DFT (r2SCAN) run on NiPt3Be2 (space group P4/mmm) finished: theoretical band-gap energy = 0.00 eV